Calculations on AgHg2AlTe4 [I-42m] with HSE06 with spin–orbit coupling yield a thermoelectric power of the undoped crystal at 600 K of -444 uV/K and a thermoelectric power of the undoped crystal at 900 K of -290 uV/K.
Calculations on Tm2NiAs2 [P63/mmc] with HSE06 yield an intrinsic a-axis thermopower at 300 K of -11 uV/K, an intrinsic a-axis thermopower at 600 K of -19 uV/K, an intrinsic a-axis thermopower at 900 K of -22 uV/K, an intrinsic Seebeck coefficient along the c axis at 300 K of -14 uV/K, an intrinsic Seebeck coefficient along the c axis at 600 K of -31 uV/K and an intrinsic Seebeck coefficient along the c axis at 900 K of -50 uV/K.
With r²SCAN, we obtain for trigonal K2TeO3 [No. 147] a vibrational free energy at 50 K of 46 meV per atom, a vibrational free energy at 100 K of 42 meV per atom, a vibrational free energy at 200 K of 23 meV per atom, a vibrational free energy at 298 K of -6 meV per atom, a vibrational free energy at 600 K of -132 meV per atom and a vibrational free energy at 1000 K of -356 meV per atom.
With r²SCAN, we obtain for monoclinic ZrPN3 [No. 15] a calculated band gap of 2.39 eV.
Calculations on AuGaS2 [R-3m] with r²SCAN yield an rms vibrational amplitude of gold along a single axis at T = 298 K of 0.134 Å, an rms vibrational amplitude of gallium along a single axis at T = 298 K of 0.103 Å and an rms vibrational amplitude of sulfur along a single axis at T = 298 K of 0.091 Å.
Calculations on tetragonal LaOsGe3 [No. 107] with r²SCAN yield a Fermi velocity vF (rms) of 0.53 ×10⁶ m/s, a logarithmic average phonon frequency ω_log of 14 meV, a λ-weighted rms phonon frequency √⟨ω²⟩ of 17 meV, a λ⟨ω²⟩ of 110 meV², an energy below which phonons contribute 50% of the EPC constant λ of 14 meV and a phonon cutoff energy of 34 meV.
With r2SCAN with spin–orbit coupling, we obtain for valence-band holes in orthorhombic SrPd [No. 63] (remark: The undoped crystal's own electrons and holes change the coefficient by 10 μV/K or more up to 10²¹ per cm³ at 300 K, up to 10²¹ at 600 K and up to 10²¹ at 900 K, and the second set's often at heavier doping and lower temperature too. Those values, of which some even have their sign reversed, hang on the overlap, and on giving electrons and holes the same relaxation time) a thermoelectric power at 600 K and a carrier density of 1e+18 cm⁻³ of -14 uV/K, a thermoelectric power at 600 K and a carrier density of 1e+19 cm⁻³ of -13 uV/K, a thermoelectric power at 600 K and a carrier density of 1e+20 cm⁻³ of -6 uV/K and a thermoelectric power at 600 K and a carrier density of 1e+21 cm⁻³ of 40 uV/K.
With r2SCAN+rVV10 and r2SCAN, we obtain for orthorhombic Al2Te5 [No. 36] a 11 component of the elastic stiffness tensor in Voigt notation of 68.0 GPa, a 12 component of the elastic stiffness tensor in Voigt notation of 13.6 GPa, a 13 component of the elastic stiffness tensor in Voigt notation of 9.3 GPa, a 22 component of the elastic stiffness tensor in Voigt notation of 31.3 GPa, a 23 component of the elastic stiffness tensor in Voigt notation of 8.0 GPa and a 33 component of the elastic stiffness tensor in Voigt notation of 24.7 GPa.
Calculations on valence-band holes in tetragonal Li2PtF6 [No. 136] with r2SCAN with spin–orbit coupling (remark: The holes are so heavy that they may hop rather than move in bands, which the calculation assumes) yield a thermoelectric power at 300 K and a carrier density of 1e+18 cm⁻³ of 847 uV/K, a thermoelectric power at 300 K and a carrier density of 1e+19 cm⁻³ of 648 uV/K, a thermoelectric power at 300 K and a carrier density of 1e+20 cm⁻³ of 450 uV/K and a thermoelectric power at 300 K and a carrier density of 1e+21 cm⁻³ of 249 uV/K.
With HSE06 with spin–orbit coupling, we obtain for orthorhombic SnSiP3 [No. 62] an intrinsic electrical conductivity in the a direction divided by the relaxation time at 300 K of 260 ×10¹⁸ per Ω m s, an intrinsic electrical conductivity in the a direction divided by the relaxation time at 600 K of 260 ×10¹⁸ per Ω m s, an intrinsic electrical conductivity in the a direction divided by the relaxation time at 900 K of 260 ×10¹⁸ per Ω m s, a ratio of b-axis electrical conductivity to relaxation time at 300 K without doping of 220 ×10¹⁸ per Ω m s, a ratio of b-axis electrical conductivity to relaxation time at 600 K without doping of 210 ×10¹⁸ per Ω m s and a ratio of b-axis electrical conductivity to relaxation time at 900 K without doping of 210 ×10¹⁸ per Ω m s.
With HSE06 with spin–orbit coupling, we obtain for electrons in Cu6TaVS8 [P-4m2] a thermoelectric power at 300 K and a carrier density of 1e+18 cm⁻³ of -564 uV/K, a thermoelectric power at 300 K and a carrier density of 1e+19 cm⁻³ of -368 uV/K, a thermoelectric power at 300 K and a carrier density of 1e+20 cm⁻³ of -182 uV/K and a thermoelectric power at 300 K and a carrier density of 1e+21 cm⁻³ of -77 uV/K.
With r²SCAN, we obtain for rhombohedral Sc3GaO6 [No. 148] a rate of change of the top mode's frequency with pressure of 5.0 cm-1/GPa, a mode Grüneisen parameter of the highest-frequency phonon of 1.36, a lowest mode Grüneisen parameter γi, excluding modes below 50 cm-1 of 0.2 and a modulus of volume elasticity of 190 GPa.